Al4BAs3Sb2 in Cm
functional: DFT (PBEsol)
remark: without LO-TO splitting
highest zone-center phonon frequency: 574 cm⁻¹